{"formula": "a-InGaZnO4 (cooling rate 3 K/ps)", "case": "O atom (bonded to 1 In, 1 Ga and 2 Zn; 2.91 Å from the defect) at interstitial H (charge -1; as H on metal; nearest metals Zn at 1.6 Å, Zn at 1.8 Å, Ga at 3.0 Å, Zn at 3.4 Å and Zn at 3.4 Å)", "xc": "DFT-r2SCAN", "remark": "not checked against measurements; a learned potential made the glass; usually not the lowest form at this charge; includes a lasting rearrangement of the glass; without the cell's charged background, about 0.2 eV higher per unit of positive charge; with the core hole its sign may differ", "initial-state O 1s core-level shift (CLS) from the mean O binding energy in the defect-free film [eV]": 0.16, "initial-state O 1s core-level binding energy shift relative to the same atom in the defect-free structure [eV]": -0.14}
{"formula": "free pair of neutral carbon and silver atoms", "case": "spin-polarized (unrestricted), lowest state found", "xc": "scalar-relativistic Hartree-Fock", "remark": "unlike r2SCAN's", "net number of unpaired spins at a separation of 0.6 Å": 3, "net number of unpaired spins at a separation of 0.7 Å": 3, "net number of unpaired spins at a separation of 0.8 Å": 3, "net number of unpaired spins at a separation of 0.9 Å": 3}
{"formula": "Cd2 Hg1", "sg": "I4/mmm", "case": "geometry optimized at the r²SCAN level", "xc": "r²SCAN + Boltzmann transport with a constant relaxation time", "remark": "this method missed its lab check on Hall coefficients for a constant mean free path; the mean Hall coefficient's sign depends on the scattering that is assumed", "295 K ordinary Hall coeff. (low field, B along a, − for electrons, + for holes) [×10⁻¹⁰ m³/C]": -0.239, "low-field ordinary RH (295 K, H ∥ c) [×10⁻¹⁰ m³/C]": -0.662, "ordinary RH at 295 K (low-field limit, directional average, negative if electron-like) [×10⁻¹⁰ m³/C]": -0.380}
{"formula": "rutile MgF2", "case": "scandium-for-magnesium substitution", "xc": "DD-RSH-CAM", "remark": "this method missed its lab check on levels", "emission linewidth at 300 K for hole capture by the 0 charge state [eV]": 0.88}
{"formula": "Mo", "sg": "Im-3m", "case": "uniaxial strain ⊥ (100), zero transverse strain", "xc": "DFT-r2SCAN", "volume change at 1.2% tensile strain [%]": 1.2, "volume change at 3% tensile strain [%]": 3.0, "volume change at 6% tensile strain [%]": 6.0, "volume change at 9% tensile strain [%]": 9.0}
{"formula": "amorphous Ga-Zn oxide (Ga:Zn = 1:1)", "case": "O atom (bonded to 2 Ga and 2 Zn at 1.92 to 2.04 Å), defect-free, quenched sample 2", "xc": "r²SCAN with semicore states", "remark": "such values missed their lab check; a learned potential made the glass", "C_Q (e²qQ/h) of ¹⁷O [MHz]": 2.92}
{"formula": "amorphous multicomponent oxide with In, Ga and Zn cations in a mole ratio of 5:1:6", "case": "Zn atom (neighbours O at 1.95, 1.96 and 1.97 Å; H at 1.75 and 1.85 Å; nearest metal Zn at 3.01 Å; 1.75 Å from the defect) at an O vacancy holding two H (charge +1; as two H on metals; the missing O was bonded to 4 Zn; nearest metals Zn at 1.8 Å, Zn at 1.9 Å, Zn at 1.9 Å, Zn at 2.1 Å and Ga at 3.5 Å)", "xc": "DFT-r2SCAN", "remark": "a learned potential made the glass; the structure isn't a minimum in HSE06; this form is never the stable one in HSE06", "spin-up minus spin-down s-electron count in the atomic PAW sphere [electrons]": -0.011, "l = 1 projected spin population in the atom's PAW augmentation sphere [electrons]": -0.005, "net spin of d character in the atom's projector augmented-wave sphere [electrons]": 0.067}
{"formula": "bare W(110)", "case": "N atom (in C8H22MoN4; bonded to 2 C and Mo, and to W of the surface; N-C 1.45 to 1.47 Å, N-Mo 2.20 Å, N-surface W 2.12 Å) of reacted Mo(NMe2)4 (split into C8H22MoN4 (on W) and 2 × H (on W)), coverage 0.88 per nm²", "xc": "RPBE ΔSCF on r²SCAN+rVV10 geometries", "remark": "its lab check passed, but had no case like this; other products may be lower", "Fermi-referenced N 1s XPS binding energy calibrated to a single measured peak [eV]": 398.69}
{"formula": "formation of the Mo(OH)⁺/OH⁻ ion pair in electron collisions with free Mo(OH)2 molecules", "xc": "B2GP-PLYP-D3(BJ)//ωB97X-D3(BJ)", "remark": "not checked against measurements", "thermochemical reaction threshold ΔE(0 K) [eV]": 10.06}
{"formula": "charge-compensated Cr-doped tetragonal ZrO2 (P42/nmc) with Cr on 12.5% of cation sites and vacancies on 3.12% of O sites", "case": "fully relaxed Zr28Cr4O62 supercell, one special quasi-random structure", "xc": "r²SCAN+rVV10", "remark": "the tetragonal cell is distorted, and is tetragonal only on average", "crystal density [g/cm³]": 5.896, "effective polar vibrational mode frequency [cm⁻¹]": 290}
{"formula": "zinc-blende AlAs", "case": "potassium-for-aluminum substitution, optimal growth conditions for doping, K at -1.03 eV and Al at -1.03 eV on a chemical-potential scale where the pure elements are 0", "xc": "r²SCAN with HSE06 band edges + a polaron self-interaction correction", "remark": "not converged with the cell's size; not checked against measurements", "E_form at the VBM (q = -1) [eV]": 4.65, "midgap formation energy [eV]": 3.60}
{"formula": "an isolated pair of neutral Mg and Ti atoms", "case": "lowest electronic state found, head-on collision, by centre-of-mass energy", "xc": "scalar-relativistic LDA", "remark": "not checked against measurements", "r_min at 1 eV [angstrom]": 2.002, "r_min at 3 eV [angstrom]": 1.786, "r_min at 10 eV [angstrom]": 1.465, "r_min at 30 eV [angstrom]": 1.181, "r_min at 100 eV [angstrom]": 0.896, "r_min at 300 eV [angstrom]": 0.625}
{"formula": "elementary step SiCl2F2* → SiClF2* + Cl* on the Si-terminated (011) surface of IrSi (axes b < a < c)", "xc": "rev-vdW-DF2", "remark": "this method missed its lab check", "activation energy from the adsorbed reactant [eV]": 0.70, "apparent activation energy relative to the gas-phase reactant [eV]": 0.32}
{"formula": "gas-phase dissociative electron attachment e⁻ + AlF3(PMe3) → AlF3⁻ + PMe3", "xc": "PBE0-D3(BJ)//ωB97X-D3(BJ)", "remark": "not checked against measurements", "thermochemical reaction threshold ΔE(0 K) [eV]": 0.57}
{"formula": "Ta(NMe2)5 adsorbed on Si(100)-(2×1), with one F on each dimer atom", "case": "adsorbed as the whole molecule, 0.85 per square nanometre", "xc": "r²SCAN+rVV10", "remark": "at best metastable, as a reacted form is lower in r2SCAN+rVV10", "shortest bond from adsorbate Ta to surface F [angstrom]": 2.26, "shortest bond from adsorbate N to surface Si [angstrom]": 1.88, "largest Ta-N bond length change, adsorbed minus free molecule [angstrom]": 0.353, "largest C-N bond length change, adsorbed minus free molecule [angstrom]": 0.045, "largest C-H bond length change, adsorbed minus free molecule [angstrom]": -0.016}
{"formula": "unsupported 7-cation-layer Hf0.5Zr0.5O2 (110) slab cleaved from the monoclinic P21/c phase", "case": "clean surfaces, Hf and Zr occupying alternate lattice planes", "xc": "LDA on r²SCAN+rVV10 geometries", "remark": "not checked against measurements", "γ_surf (mean of both faces) [J m-2]": 1.87, "energy above the bulk monoclinic (P21/c) polymorph [meV per cation]": 636.2, "energy of the parent bulk crystal relative to the bulk monoclinic (P21/c) phase [meV per cation]": 0.3, "absolute electrostatic potential energy difference between the vacuum regions on either side of the slab [eV]": 0.12}
{"formula": "gallium silicate model compound Si(OH)3-OGa(OH)2(H2O) undergoing H3PO4-facilitated Si–O hydrolysis in water", "case": "3 extra explicit H2O, [etchant] = 1 M, associative alternative to the lowest pathway found", "xc": "ωB97M-V/C-PCM//B3LYP-D4", "remark": "this method missed its lab check; the metal has fewer neighbors than in many solids, so may react far more easily than its film; the metal may hold too few waters; forms with a further bridge, which can be much lower, were left out", "Gibbs free energy barrier at 25 °C (largest rise from the reactants or any preceding minimum) [kJ mol⁻¹]": 82.6}
{"formula": "gaseous MoF2", "case": "name: molybdenum difluoride", "xc": "binary-encounter-Bethe (BEB) theory on Hartree-Fock orbitals with an ωB97M-V threshold", "remark": "not checked against measurements; Hartree-Fock's electronic state may differ from DFT's", "maximum of the total ionization cross section σ_ion(E) for electron collisions [Å²]": 6.38, "electron impact energy at maximum σ_ion [eV]": 100}
{"formula": "gaseous Al(SH)", "case": "name: (sulfanyl)aluminium", "xc": "binary-encounter-Bethe (BEB) theory on Hartree-Fock orbitals with an ωB97M-V threshold", "remark": "not checked against measurements", "σ_ion (total, electron impact, 70 eV) [Å²]": 7.81, "σ_ion (total, electron impact, 100 eV) [Å²]": 7.05, "σ_ion (total, electron impact, 200 eV) [Å²]": 5.03, "σ_ion (total, electron impact, 500 eV) [Å²]": 2.72, "σ_ion (total, electron impact, 1000 eV) [Å²]": 1.59}
{"formula": "amorphous SiOC (9 at.% C, no H, modeled as Si42C10O64)", "case": "reaction Si-O + HF → Si-F + H-O of one molecule with one Si-O bond, scissile bond 1.68 Å, one site picked for low product energy, Si reaction center bound to 3 O and 1 C, departing O bound to 2 Si at 125° from the scissile bond", "xc": "r²SCAN+rVV10", "remark": "not checked against measurements; the glass is a bond-switching model", "energy of the molecular precursor state relative to the gas-phase molecule plus the empty glass [eV]": -0.44}
{"formula": "amorphous multicomponent oxide with In, Ga and Zn cations in a mole ratio of 1:3:6", "case": "Ga atom (neighbours O at 1.83, 1.83 and 1.85 Å; H at 1.69 Å; nearest metal Zn at 3.02 Å; 1.69 Å from the defect) at an O vacancy holding one H (charge 0; as H on metal; the missing O was bonded to 1 Ga and 3 Zn; nearest metals Zn at 1.8 Å, Ga at 1.9 Å, Zn at 2.2 Å, Zn at 2.7 Å and Zn at 3.5 Å)", "xc": "HSE06 on r²SCAN geometries", "remark": "not checked against measurements; a learned potential made the glass; it may ionize in a larger cell; this method's Ga and In couplings were 30 to 70% too small in two measured radicals; the isotropic part lacks core polarization; this form is never the stable one in HSE06", "a_iso for ⁶⁹Ga [MHz]": 273, "smallest-magnitude ⁶⁹Ga A-tensor principal value [MHz]": 255, "intermediate-magnitude principal value of the ⁶⁹Ga hyperfine tensor [MHz]": 256, "principal ⁶⁹Ga hyperfine coupling constant of largest magnitude [MHz]": 306}
{"formula": "AlN(10-10) with each topmost Al capped by one NH2 and each topmost N by one H", "case": "etch step *Al + *NH2 + HF(g) → *Al-F + NH3(g) (HF turning NH2 into NH3), supercell cross-section 0.93 nm²", "xc": "r²SCAN+rVV10", "change in outward dipole moment per cell after the reaction step and removal of any gaseous product, relative to the surface before the step [e Å]": -0.15}
{"formula": "amorphous indium-zinc oxide (2:1 In:Zn)", "case": "O atom (bonded to 1 In and 2 Zn at 1.88 to 2.10 Å), defect-free, melt-quenched sample 1", "xc": "LAK on r²SCAN geometries", "remark": "such values missed their lab check; a learned potential made the glass", "C_Q (e²qQ/h) of ¹⁷O [MHz]": 3.79}
{"formula": "one Bi atom on unsupported monolayer h-BN with a hole formed by removing one N and its three neighbours, its 6 rim atoms each bonded to one H", "xc": "RPBE on r²SCAN+rVV10 geometries", "remark": "not checked against measurements; assumes that the spin changes freely", "cross-layer diffusion barrier starting at the landing site [eV]": 2.68}